* otherwise clean silicon (001)-(2×1) surface, reaction PH2* → PH* + H* (decomposition of an adsorbed fragment; the group's H moves to a surface Si atom that is two bonds from its site, and its P atom bonds to a surface Si atom that is two bonds from its site) at the two atoms of one dimer (Si-PH2 and Ge-H), 2.36 nm² cell: r²SCAN+rVV10 (remark: a bare dimer is flat rather than buckled in some state; its electronic state is in doubt) zero-point correction to the activation barrier -0.11 eV
* hydroxylated (111) surface of bixbyite-type In2O3, bearing 3.4 bridging OH groups per square nanometre, reaction OH* + CF3COOH → O2CCF3* + H2O (surface group's replacement), 1.78 nm² cell: ωB97M-V//r²SCAN+rVV10 (remark: not checked against measurements) reaction energy (from the separated reactants to the separated products, at the best site found) -1.22 eV
* Si(100)-(2×1) surface with one NH2 and one H per dimer (all NH2 on the same side of the dimer row), etch step (*Si)2(*SiH)Si(NH2) + HF(g) + H2O(g) → (*Si)(*SiH)SiF(NH2) + *SiH + H2O(g) (HF breaking the Si-Si back bond, with H2O as the proton's relay), 1.18 nm² cell: HSE06-D3(BJ)//r²SCAN+rVV10 with a ωB97M-V cluster correction (remark: r2SCAN+rVV10 missed its lab check on barriers) activation barrier (from the adsorbed state) 2.33 eV, transition-state energy (relative to the separated reactants) 1.09 eV, reverse barrier (from the adsorbed products) 2.19 eV
* nonpolar orthorhombic Pbcn polymorph of Hf0.5Zr0.5O2 at an Ge cation fraction of 18.8%, stress-free, one quasi-random Hf13Zr13Ge6O64 cell: r²SCAN+rVV10 (remark: not checked against measurements) calculated band gap (counting any defect levels) 4.43 eV
* CH2C(C)CH_ads → CH2CC_ads + CH_ads step on the Ru/Si-terminated surface of CsCl-type RuSi(110): harmonic transition-state theory on r²SCAN+rVV10//rev-vdW-DF2 (remark: the same calculation in rev-vdW-DF2 missed its lab check on barriers) log10 of the forward rate constant in s⁻¹ (200 °C) 4.4, log10 of the forward rate constant in s⁻¹ (300 °C) 6.1, log10 of the forward rate constant in s⁻¹ (400 °C) 7.3, log10 of the backward rate constant in s⁻¹ (300 °C, per site at unit coverages) 6.7
* free pair of neutral niobium and technetium atoms, lowest electronic state found, relative to the separate atoms: scalar-relativistic r²SCAN (remark: not checked against measurements; r2SCAN's free Tc atom has a configuration that isn't the lowest in CCSD(T)) interaction energy (1.6 Å apart) 0.298 eV, interaction energy (1.8 Å apart) -4.132 eV, interaction energy (2 Å apart) -4.687 eV
* third transition state in the aqueous cleavage of the Si-Si bond of Si(OSiH3)(SiH3)2-SiH3 (a cluster model of silicon under its native oxide) by water, 3 further explicit waters, in pure water, associative path; at this point: 3 H transfers: ωB97M-V/SMD//B3LYP-D4 intrinsic atomic orbital charge on the central Si 1.02 e, intrinsic atomic orbital charge on the leaving Si -0.07 e
* monoclinic (P21/c) ZrO2 with Al on 12.5% of cation sites and F on 6.25% of anion sites, stress-free, one quasi-random Zr28Al4O60F4 cell: r²SCAN+rVV10 mean Born effective charge of Al 3.36 e, mean Born effective charge of Zr 5.19 e, mean Born effective charge of O -2.55 e, mean Born effective charge of F -1.47 e
* solution-phase reaction H2O2 + [Sn(HO2)2(OH)4]²⁻ → H2O + [Sn(HO2)3(OH)3]²⁻ (solvent: water), ligand, in any protonation state: peroxide: ωB97M-V/SMD//B3LYP-D4 with 12 explicit outer waters (remark: not checked against measurements, and ωB97M-V/SMD's mean absolute error on binding constants is 1.8 log units) log10 of the equilibrium constant at 25 °C 1.9, standard Gibbs energy of reaction at 25 °C -11.0 kJ/mol
* m-HfO2 (-111) slab in vacuum (P21/c, 6 cation layers), bare, doped with 1 Zr for Hf per 44 Å² cell, dopants in the second cation layer: one-shot HSE06 on r²SCAN+rVV10 orbitals and geometries (remark: not checked against measurements) solution energy (taking up monoclinic ZrO2 and giving off monoclinic HfO2) 0.003 eV per Zr
* bare (110)-oriented molybdenum surface, Ru atom (bonded to 7 C, and to Mo of the surface) of intact adsorbed tricarbonyl(2,3-dimethylbutadiene)ruthenium, coverage 0.89 per nm²: r²SCAN ΔSCF on r²SCAN+rVV10 geometries (remark: not checked against measurements; at best metastable, as a reacted form is lower; less sure for a transition metal in a compound) core-level Ru 3d5/2 binding-energy shift (relative to Ru bonded to 7 C in gaseous Ru(dmbd)(CO)3, after adding the adsorbate-free surface's work function) -2.09 eV, initial-state part of the Ru 3d5/2 shift (relative to Ru bonded to 7 C in gaseous Ru(dmbd)(CO)3, after adding the adsorbate-free surface's work function) 0.42 eV, final-state (screening) part of the Ru 3d5/2 shift (relative to Ru bonded to 7 C in gaseous Ru(dmbd)(CO)3, after adding the adsorbate-free surface's work function) -2.51 eV
* amorphous InGaO_x (In/Ga = 1/1), Ga atom (bonded to 4 O; 3.56 Å from the defect) at interstitial H (charge -1; as a hydroxyl; nearest metals Ga at 2.5 Å, In at 2.7 Å, Ga at 2.8 Å, In at 3.1 Å and Ga at 3.3 Å): HSE06 on r²SCAN geometries (remark: such values missed their lab check; a learned potential made the glass; it may ionize in a larger cell; metals trap two of the electrons, and in HSE06 such forms are almost never as stable as charge +1; includes a lasting rearrangement of the glass; the sign means little, as η is near 1) quadrupole coupling C_Q of ⁷¹Ga 7.2 MHz
* OSG (SiCOH) with two methyl groups per three Si atoms (modeled as Si27C18O45H54), one Ar atom: transition-state theory on r²SCAN+rVV10 (remark: not checked against measurements; the glass is a bond-switching model; uncertain by an order of magnitude or more; a real film may be far more permeable; in some cells what the saddle joins is unconfirmed, or the top is approximate, as no saddle converged) log10 of the permeability in mol/(m s Pa) (dilute gas, 25 °C, median over 5 cells) -16.5, log10 of the permeability in mol/(m s Pa) (dilute gas, 200 °C, median over 5 cells) -15.4, log10 of the permeability in mol/(m s Pa) (dilute gas, 400 °C, median over 5 cells) -14.8
* amorphous Ga-Zn-O (Ga:Zn = 5:1) containing one interstitial O2 molecule, at a site beside a void where it rests at charge 0 as a triplet O2 molecule, with O bonded to Zn at 2.46 Å, and O bonded to no metal: HISS (remark: a learned potential made the glass; not checked against measurements, and a related check on crystals missed; one site in one model) transition level below conduction band (0/-2) 1.47 eV, transition level below conduction band (0/-1) 1.48 eV, transition level below conduction band (-1/-2) 1.46 eV
* aqueous conversion of [Bi(H2PO4)(OH)(H2O)4]⁺ (pentagonal pyramidal, singlet, ligand bound by 1 phosphoryl O, protonated at phosphoryl O ×2) to [Bi(H2PO4)(OH)(H2O)3]⁺ (square pyramidal, singlet, ligand bound by 1 phosphoryl O, protonated at phosphoryl O ×2), balanced by liquid water; ligand, in any protonation state: phosphate: LC-ωPBE-D3(BJ)/SMD//B3LYP-D4 with no outer waters (remark: not checked against measurements) standard Gibbs energy change at 25 °C -4.0 kJ/mol
* stack of SiO2 on Si3N4 (model 2), interface 1: DFT-HSE06 (remark: one small model of the interface; this method missed its lab check) valence band offset (VBM of amorphous Si3N4 less that of amorphous SiO2) 2.75 eV, conduction band offset (CBM of amorphous SiO2 less that of amorphous Si3N4) 0.28 eV